First-principles data

orthorhombic Sr2SiO4
functional: HSE
theoretical direct band gap: 6.24 eV

Ga4Ag8Sr (I4/mmm)
functional: r²SCAN
formation energy from the elements: -0.14 eV per atom

simmonsite (AlLiNa2F6)
functional: diffusion Monte Carlo on cohesion (with LDA's fixed nodes, against r2SCAN)
DMC correction to the cohesive energy: 0.06 eV per atom

MnTe (F-43m), (331) surface
functional: r2SCAN+rVV10
remark: may be polar
surface energy γ: 0.58 J/m2

Ruddlesden-Popper Fe2Sr3O6 (I4/mmm)
functional: r²SCAN
bulk modulus B0: 120 GPa

Bi3PbMg5Li3 (R3m)
functional: r²SCAN
volume per atom: 26.1 A^3/atom

ZnIr4Sc3 (Im-3m)
functional: r²SCAN
rigidity modulus: 82 GPa
elastic modulus: 215 GPa

Nb2VC2 (C2/m)
functional: r2SCAN+DMFT at 600 K with a fixed double counting, paramagnetic
PM-state E_gap (DMFT): 0.0 eV
DMFT mass enhancement: 1.14
DMFT electronic specific heat coefficient per formula unit: 5.5 mJ/(mol K²)
largest DMFT instantaneous on-site magnetic moment (z component): 1.72 Bohr magnetons
largest long-time local moment (z component, paramagnetic DMFT): 0.11 Bohr magnetons

Mg3Na2F8 (R-3m)
functional: r²SCAN
formation energy from the elements: -3.54 eV per atom

Zn3CuRh2 (Cmmm)
functional: r²SCAN
formation energy from the elements: -0.39 eV per atom

Cr5GeB2 (I4/mcm)
functional: GGA-PBEsol
volume per atom: 10.1 A^3/atom

AlSc3O6 (R-3)
functional: HSE
theoretical VBM–CBM gap: 6.29 eV